Calculated properties

compound & case & method & remark & result \\
\hline
amorphous GaZnO_x (Ga/Zn = 1/5) & O atom (neighbours Ga at 1.88 Å (which has 4 O), Zn at 1.93 Å (4 O), Zn at 2.09 Å (4 O), Zn at 2.10 Å (4 O); 1.54 Å from the defect) at an O vacancy (charge +2; the missing O was bonded to 1 Ga and 3 Zn; nearest metals Zn at 1.8 Å, Zn at 2.1 Å, Zn at 2.3 Å, Ga at 2.5 Å and Zn at 3.2 Å), convolved with a 1 eV broadening function, energies calibrated on the observed peak of ZnO & LAK with a full core hole on r2SCAN geometries & not checked against measurements; a learned potential made the glass & σ$_{peak}$ (O K-edge absorption, 1st of 2 peaks) 1.06 Mb; X-ray absorption cross-section σ at the 2nd of 2 O K-edge peaks 0.49 Mb \\
a-InGaZnO$_{4}$ obtained at a quenching rate of 3 K ps⁻¹ & O atom (neighbours Ga at 1.85 Å (which has 4 O), In at 2.06 Å (5 O), In at 2.26 Å (5 O); 3.21 Å from the defect) at an O vacancy (charge 0; the missing O was bonded to 3 In and 1 Zn; nearest metals Zn at 1.7 Å, In at 1.8 Å, In at 2.6 Å, In at 3.1 Å and In at 3.3 Å), convolved with a 1 eV broadening function, energies calibrated on the observed peak of ZnO & r2SCAN with a full core hole & not checked against measurements; a learned potential made the glass & σ$_{peak}$ (O K-edge absorption, 1st of 2 peaks) 0.78 Mb; X-ray absorption cross-section σ at the 2nd of 2 O K-edge peaks 1.07 Mb \\
amorphous In-Ga-Zn-O (In:Ga:Zn = 3:1:2) & O atom (neighbours Zn at 1.98 Å (which has 4 O), Zn at 2.04 Å (4 O), In at 2.18 Å (5 O), In at 2.26 Å (5 O); 2.41 Å from the defect) at an O vacancy (charge +2; the missing O was bonded to 2 In and 1 Zn; nearest metals Zn at 2.2 Å, In at 2.6 Å, In at 2.6 Å, Zn at 2.9 Å and In at 3.1 Å), convolved with a 1 eV broadening function, energies calibrated on the observed peak of ZnO & r2SCAN with half a core hole & not checked against measurements; a learned potential made the glass & O K-edge peak absorption cross section (single peak) 1.37 Mb \\
amorphous GaZnO_x (Ga/Zn = 1/2) & O atom (neighbours Ga at 1.81 Å (which has 4 O), Zn at 1.88 Å (4 O), Zn at 2.06 Å (5 O)), defect-free cell from quench 6, reconstructed into a lower-energy geometry, 1 eV spectral smearing, energy scale anchored to the experimental peak of ZnO & LAK with a full core hole on r2SCAN geometries & not checked against measurements; a learned potential made the glass & σ$_{peak}$ (O K-edge absorption, 1st of 4 peaks) 1.04 Mb; X-ray absorption cross-section σ at the 2nd of 4 O K-edge peaks 0.73 Mb; oxygen K-edge X-ray absorption cross section at peak 3 of 4 0.57 Mb; O K-edge XAS intensity at the top of peak 4 of 4 (as a cross section) 0.45 Mb \\